{"compound": "tetragonal BaU2O6", "space_group": "P4/mmm", "method": "r2SCAN+U", "mean atomic volume [Å³/atom]": 18}
{"compound": "monoclinic VRu2B", "space_group": "P21/c", "method": "r2SCAN", "remark": "the magnetic order is undecided", "net magnetic moment μ [μB/atom]": 0.0}
{"compound": "hexagonal Hf2CO2", "space_group": "P63/mmc", "method": "r2SCAN+rVV10", "mean atomic volume [Å³/atom]": 12}
{"compound": "monoclinic Nb6Si4H", "space_group": "Pm", "method": "r2SCAN", "enthalpy of formation [eV/atom]": -0.6}
{"compound": "monoclinic BiIr2O7", "space_group": "C2/c", "method": "r2SCAN+rVV10", "mean atomic volume [Å³/atom]": 12}
{"compound": "trigonal Mg5CrAs4", "space_group": "P-3m1", "method": "r2SCAN+rVV10", "mean atomic volume [Å³/atom]": 21}
{"compound": "monoclinic Co2ClF3", "space_group": "C2/m", "method": "r2SCAN+U+rVV10", "largest local moment [Bohr magnetons]": 2.63, "μ_0M_s [T]": 0.00, "energy of the lowest non-ferromagnetic order relative to the ferromagnetic state [meV per magnetic atom]": -7}
{"compound": "orthorhombic BeSi2O5", "space_group": "Ccc2", "method": "the RPA on the volume (on r2SCAN's orbitals)", "RPA equilibrium volume [Å³/atom]": 11.57}